Simulation summary

Compound & Symmetry & Case & Theory & Result \\
\hline
wurtzite ZnO & P6$_3$mc & N–S defect pair ($\mathrm{N_{O}}$–$\mathrm{S_{O}}$), charge state -1 & r2SCAN & Bader charge of Zn (one atom 1.2 Å from the defect's centre) 1.11 e; Bader charge of Zn (mean over 2 atoms 2.5 Å from the defect's centre) 1.20 e; Bader charge of Zn (one atom 2.7 Å from the defect's centre) 1.18 e; Bader charge of Zn (one atom 2.8 Å from the defect's centre) 1.19 e; Bader charge of O (mean over 2 atoms 2.9 Å from the defect's centre) -1.27 e; Bader charge of Zn (one atom 3.4 Å from the defect's centre) 1.19 e \\
InGaZnO$_4$ & P2/m & W–Zn defect pair ($\mathrm{W_{In}}$–$\mathrm{Zn_{Ga}}$), Ga and Zn ordered in rows, charge +2, on the In site with 6 O at 2.15 to 2.21 Å, atom: Zn with 5 O at 1.96 to 2.18 Å, part of the defect & r2SCAN & Bader charge of Zn (ground state) 1.34 e; change in the Bader charge of Zn (from the perfect crystal) 0.01 e \\